First-principles data

Compound; Symmetry; System; Theory; Remark; Result
the gas-phase ligand exchange Ni(CH2CHCH2)2 + SiCl(CH3)3 → Ni(CH2CHCH2)Cl + Si(CH2CHCH2)(CH3)3; -; -; ωB97X-D3(BJ); -; "activation entropy ΔS‡ at 298 K and 1 bar for the singlet pathway from isolated reactants -172.0 J/(mol K); zero-point energy correction to the activation enthalpy from separated reactants (singlet pathway) 4.2 kJ/mol"
10-cation-layer free-standing (11-20) slab of hexagonal wurtzite ZnO (P63mc); -; 1 O replaced by 2 Cl apiece on each surface per 29 Å² cell; r²SCAN on r²SCAN+rVV10 geometries; not checked against measurements; "γ_surf (mean of both faces, relative to the crystal and free HCl and H2O at 0 K) 0.15 J/m²; energy relative to the bulk wurtzite (P63mc) phase and free HCl and H2O at 0 K 26.5 meV per cation; substitution energy per O replaced with 2 Cl, relative to the clean slab, with HCl as reactant and H2O as by-product (negative if exothermic) -1.852 eV; magnitude of the vacuum potential step across the slab 0.01 eV"
Mo_W in freestanding 1L WS2 (2H phase, biaxial strain ε = +4%); -; -; HSE; "a lower bound, as the guest's own compounds aren't counted; not checked against measurements"; "ΔEf, neutral charge state, W-rich, Mo supplied by bcc Mo -0.20 eV; ΔEf, neutral charge state, S-rich, Mo supplied by bcc Mo -2.79 eV"
copper dialuminide (CuAl2); I4/mcm; freestanding 3.11-nm-thick (110)-oriented thin film, atomic layers: 29, termination: Al on both faces, as-cut spacing to next Al layer: 1.35 Å, adsorbate: ordered O on top face, coverage: 4.9 atoms/nm²; r²SCAN; -; "relaxed d_1,2 (top layer = 1) 1.544 angstrom; relaxed d_2,3 (top layer = 1) 0.754 angstrom; relaxed d_3,4 (top layer = 1) 0.890 angstrom"
the reaction Al(CH3)3* → Al(CH3)2* + CH3* on Al-terminated RuAl(100) precovered with 1.9 tmm per nm²; -; 1.07 nm² cell, tmm: trimethylenemethane; rev-vdW-DF2; this method missed its lab check on clean surfaces' barriers; reverse barrier height, Eb,rev, from products at infinite separation on the surface 0.77 eV
the reaction Mo(PF3)6* → Mo(PF3)5* + PF3* on Si-terminated Mo5Si3(110); -; -; RPBE//rev-vdW-DF2; this method puts whole depositions too far uphill; ΔEr (each adsorbed species calculated separately) 0.47 eV
4H-silicon carbide; -; Mo dopant on a Si site, 4H polytype, charge -1, spin 3/2, on the quasi-cubic site of Si, about Cs symmetry, nucleus: Si with 4 C at 1.85 to 1.89 Å, 3.11 Å from the atom with the most spin, mean of 2 alike; PBEsol on HSE06 geometries; -; net unpaired spin inside the atomic Voronoi polyhedron 0.035 electrons
regular Al atom (as a self-trapping site) near the interface of amorphous Al2O3 on amorphous InGaZn4O7; -; 2.2 Å into the amorphous Al2O3 from interface 2, at a site bonded to 4 O, Fermi level at the VBM of amorphous InGaZn4O7; HSE; "one site in one model; not checked against measurements"; E_form in charge state q = 0, referenced to the as-built neutral configuration 0.00 eV
pristine (111) facet of bixbyite-phase In2O3; -; "etch step *OH + *OH → *O + H2O(g) (H2O forming from OH and a neighbouring OH; once the site has reacted with 2 HF), 1.78 nm² surface cell"; r²SCAN+rVV10; charges from the smooth valence density; Bader effective charge of the reacting H atom at the reaction's saddle point 0.65 e
V_P near the Al2O3/InP(001) interface with In termination; -; at 2.0 Å into InP off interface 1, the cation-terminated InP (001) upper face bordering Al2O3, with bonds to 4 In; HISS; "one site in one model; includes a wider rearrangement of the stack; not converged with the cell's size; a charge may be bound only by the small cell; the same calculation in HSE06 missed its lab check"; Hubbard U of the defect level, U_eff, with q = 0 as the middle charge state 0.12 eV
tantalum (Ta); Im-3m; Pd at an interstitial site; PBEsol on r²SCAN geometries; not checked against measurements; solution energy of Pd relative to bulk Pd 3.60 eV
aqueous [Ce(C2H3O2)(OH)(H2O)6]²⁺; -; "tricapped trigonal prismatic, singlet, ligand bound by 2 carboxyl O; ligand, in any protonation state: acetate"; B3LYP-D4/C-PCM with no outer waters; -; "shortest Ce–ligand bond distance among the carboxyl O donors 2.433 angstrom; largest distance from Ce to a coordinated carboxyl O atom 2.463 angstrom; d(Ce–OH) 2.071 angstrom; shortest Ce–O(water) distance 2.520 angstrom; maximum Ce–O distance to coordinated water 2.577 angstrom"
bare Al(111); -; "surface Al atom (bonded to 6 Al, and to Cl and Ta of the adsorbate; 0.3 Å above the adsorbate-free surface's top heavy atom) beside the adsorbed product of the step TaCl5 → TaCl4* + Cl*, coverage 0.91 per nm²"; PBEsol ΔSCF on r²SCAN+rVV10 geometries; "its lab check passed, but had no case like this; the product may have lower forms"; "Al 2p3/2 binding energy (referenced to the Fermi level, calibrated to one measured line) 73.17 eV; aluminum 2p3/2 core-electron binding energy shift (ΔCEBE) from the same level in the substrate 0.53 eV"
Ir(MeCp)(chd) adsorbed on Ir(211) precovered with 7.7 NH per nm²; -; 1.82 nm² cell, chd: 1,3-cyclohexadiene; r²SCAN+rVV10//rev-vdW-DF2; "the same calculation in rev-vdW-DF2 missed its lab check on clean surfaces; an adsorbate's ring lies on the surface, and has nearly left its metal; an adsorbed state may be short-lived; it binds differently on the clean surface"; ΔΔE_ads vs. clean surface (positive = weaker binding) 3.24 eV
freestanding ZrO2 membrane with (111) faces and 6 cation layers, derived from the polar oIII polymorph (Pca2_1); -; polar axis c, with 1 × (OH⁻ added on the positive face and H⁺ added on the negative face), doped with 1 La for Zr and 1 interstitial H per 46 Å² cell, dopants in the outermost cation layer at the polarization's negative face; r²SCAN+rVV10; "not checked against measurements; sensitive to the arrangement of H; the k-mesh can miss a band edge"; "surface ionization energy at the positive end of the polarization 6.53 eV; ionization energy of the negative polar surface 5.10 eV; electron affinity of the positive polar surface 2.51 eV; EA (negative polar face) 1.08 eV; calculated band gap Eg (counting any surface states) 4.02 eV"
HZO (HfZrO4); Pc; complex of a N dopant on an O site and an Al dopant on a Zr site, polar orthorhombic phase, Hf and Zr in alternate (001) planes, charge +1, spin 1/2, on the O site with 1 Hf and 2 Zr at a mean 2.11 Å, about C1 symmetry, nucleus: O with 1 N at 1.41 Å, 1 Zr at 2.16 Å and 1 Hf at 2.26 Å, 1.41 Å from the atom with the most spin; HSE; -; "principal component of A(¹⁷O) with the smallest absolute value 9.15 MHz; ¹⁷O A-tensor eigenvalue of intermediate magnitude 12.9 MHz; oxygen-17 hyperfine interaction tensor eigenvalue farthest from zero -45.5 MHz; core contribution to the ¹⁷O Fermi contact term 12.8 MHz"
a shorted capacitor of wurtzite Al0.67Sc0.33N (0001) between Mo(110) electrodes; -; 8 cation planes thick, ordered alloy with zigzag chains of the rarer cation, bcc Mo strained to fit the film, single domain, with 1/3 O added for each outermost cation at its top interface, polarized away from the top interface; TASK on r²SCAN+rVV10 geometries; "not checked against measurements; an interface reacted"; n-type Schottky barrier shift at the top interface with respect to the stoichiometric case 0.41 eV
amorphous In-Ga-Zn oxide (In:Ga:Zn = 1:2:1); -; "O atom (neighbours Ga at 1.87 Å (which has 5 O), Ga at 1.88 Å (3 O), In at 2.08 Å (5 O); 2.57 Å from the defect) at an O vacancy (charge 0; the missing O was bonded to 1 In and 2 Ga; nearest metals Ga at 1.6 Å, Ga at 1.6 Å, In at 2.9 Å, Ga at 3.1 Å and Zn at 3.1 Å), 1 eV broadening, energy scale calibrated to ZnO's measured peak"; r²SCAN with a full core hole; "such values missed their lab check; a learned potential made the glass"; "onset energy of the oxygen K-edge NEXAFS spectrum at the 0.25 Mb level 532.18 eV; O K-edge XAS centroid (528–548 eV) 538.53 eV; O K-edge XAS peak position (1st of 3 peaks) 535.2 eV; energy of the 2nd of 3 maxima in the oxygen K-edge X-ray absorption spectrum 538.0 eV; O K-edge XAS peak energy E_peak (3rd of 3) 545.7 eV"
amorphous In-Ga oxide (In:Ga = 1:1); -; "In atom (neighbours O at 2.06, 2.08, 2.15, 2.24, 2.40 and 2.56 Å; nearest metal Ga at 3.06 Å; 5.25 Å from the defect) at an O vacancy holding one H (charge 0; as H on metal; the missing O was bonded to 3 In and 1 Ga; nearest metals Ga at 2.1 Å, In at 2.5 Å, In at 2.7 Å, In at 3.2 Å and In at 3.2 Å)"; r²SCAN; "not checked against measurements; a learned potential made the glass; this method's Ga and In couplings were 30 to 70% too small in two measured radicals; the isotropic part lacks core polarization; this form is never the stable one in HSE06"; "¹¹⁵In isotropic hyperfine coupling constant 46.8 MHz; principal value of A(¹¹⁵In) with the smallest magnitude 43.0 MHz; A_mid(¹¹⁵In) (hyperfine principal value of intermediate magnitude) 43.4 MHz; largest-magnitude principal value of the ¹¹⁵In hyperfine tensor 54.1 MHz"
near-interfacial V_O defect with one Se atom added, a-SiO2 on a-InGaZnO4; -; in the amorphous InGaZnO4, 1.3 Å away from interface 1; HSE; one site in one model; "total spin magnetic moment (q = +3) 1 μB; shortest bond length of the Se atom, to O, charge state +3 1.876 angstrom; net atomic charge on the Se atom from IAO population analysis, charge state +3 0.56 e; Hirshfeld spin population of the most spin-polarized atom, Se, charge state +3 0.64 μB"
the aqueous cleavage of the Zr-N bond of ZrF3-NH2 (a cluster model of the oxidised surface of a nitride of Zr) by HF2⁻; -; 3 further explicit waters, etchant at 1 mol/L, a path on which the metal first binds the new group; ωB97M-V/C-PCM//B3LYP-D4; "this method missed its lab check; the metal has fewer neighbors than in many solids, so may react far more easily than its film; the metal may hold too few waters; ωB97M-V's barriers on metals are below measured ones"; "Gibbs free energy barrier at 25 °C (largest rise from the reactants or any preceding minimum) 37.3 kJ/mol; lg(k/s⁻¹) per bond from Eyring theory at 25 °C and c(etchant) = 1 mol/L 6.3"
Zn-Sn codoped zincblende GaN with 8.33% and 8.33% of the cations replaced, respectively; -; fully relaxed, single Ga40Zn4Sn4N48 SQS; HSE06 on r²SCAN+rVV10 geometries; not checked against measurements; total energy difference with respect to the wurtzite phase 4.3 meV per formula unit
MoI4 adsorbed on Si-terminated Mo3Si(110) precovered with 14.8 H per nm²; -; 1.35 nm² cell; rev-vdW-DF2; "this method missed its lab check on clean surfaces; the layer rearranges into a higher form than its reference, and a lower one may exist; an adsorbed state may be short-lived"; adsorption energy (negative values indicate binding) -3.31 eV
an S vacancy with added NH near the interface of amorphous Al2O3 on monolayer MoS2; -; 1.5 Å into the monolayer MoS2 from interface 1; r²SCAN+rVV10; "one site in one model; a broken-symmetry spin state; not checked against measurements"; binding energy (positive if bound) relative to a free NH radical (Fermi level at the CBM of monolayer MoS2) 5.95 eV
gallium nitride (GaN); -; Ni at an interstitial site, net charge 0 e; r²SCAN; -; "N Bader charge (one atom, 2.8 Å from the defect center) -1.59 e; N Bader charge (one atom, 3.1 Å from the defect center) -1.61 e; N Bader charge (one atom, 3.2 Å from the defect center) -1.61 e; N Bader charge (one atom, 3.3 Å from the defect center) -1.60 e; avg. Bader charge (2 N sites, 3.5 Å from defect center) -1.60 e; Ga Bader charge (one atom, 3.6 Å from the defect center) 1.63 e"
the aqueous oxidation of the Si-H bond of Si-H at a corner of a ten-atom cage cut from silicon and capped with H, as on a (111) face (a cluster model of silicon) by ClO⁻; -; 3 further explicit waters, etchant at 1 mol/L, multistep oxidation; r²SCAN-D4/SMD//B3LYP-D4; this method missed its lab check; "Gibbs free energy of the reactant complex relative to the separated reactants at 25 °C 37.8 kJ/mol; Gibbs free energy of the first transition state (Si-O bond formation) relative to the separated reactants at 25 °C 55.4 kJ/mol; ΔG of the adduct intermediate with respect to the separate reactants at 25 °C 36.6 kJ/mol; relative Gibbs free energy of transition state 2 vs. separated reactants, H–O bond forming, Si–H and O–Cl bonds breaking, at 25 °C 48.6 kJ/mol; relative Gibbs energy of the post-reaction complex (25 °C, separated reactants as zero) -359.6 kJ/mol"
S/Rh(111) with 5.4 S atoms nm⁻² adsorbed on the originally clean surface; -; reaction 1/2 S2(g) → S(surface), 0.75 nm² surface cell; RPBE//r²SCAN+rVV10; "r2SCAN+rVV10 missed its lab check; r2SCAN+rVV10's magnetism here may be an artefact"; "mean reaction energy between zero coverage and this coverage -2.46 eV; mean differential reaction energy over the coverage step from 4.0 per nm² to this coverage -2.28 eV"
Mo3Al; Pm-3n; He at an interstitial site, another low-energy site, He coordinated by 3 Mo and 1 Al, 1.68 Å from the closest ideal Al lattice site; RPBE on rescaled r²SCAN geometries; not checked against measurements; ΔE without ZPE vs. the lowest-energy r2SCAN site (He next to 3 Mo and 2 Al) 0.19 eV
gas-phase dissociative ionization e⁻ + La(OMe)3 → La(OMe)2 + OCH3⁺ (rearranged) + 2 e⁻; -; -; CCSD(T)//ωB97X-D3(BJ); not checked against measurements; thermodynamic threshold (T = 0 K) 11.80 eV
the reaction HCOOH* → CHOH* + O* on Ru(0001) precovered with 1.9 chd per nm²; -; 1.59 nm² cell, chd: 1,3-cyclohexadiene; harmonic transition-state theory on rev-vdW-DF2; this method missed its lab check on clean surfaces' barriers; "lg(k_fwd/s⁻¹) at 200 °C 5.5; lg(k_fwd/s⁻¹) at 300 °C 6.7; lg(k_fwd/s⁻¹) at 400 °C 7.5"
AlEt3 adsorbed on bare bixbyite Y2O3(111); -; coverage 0.52 per nm², intact; ωB97M-V//r²SCAN+rVV10; "not checked against measurements; counts from the monomer, though the vapour can be largely dimers"; E_ads (negative for stable adsorption) -3.36 eV
SiO2/Si0.75Ge0.25(110) interface with the Si0.75Ge0.25 strained to Si; -; Si dangling bond (backed by three Si, a centre of the Pb family) near the interface, 0.9 Å into the Si0.75Ge0.25 from interface 1, total charge 0, reaction: Si-H + H2O → Si-OH + H2; r²SCAN+rVV10; "one path at one site in one model; not checked against measurements"; "Ea,fwd 1.52 eV; activation energy of the reverse reaction 1.88 eV; total-energy change from initial to final state -0.36 eV"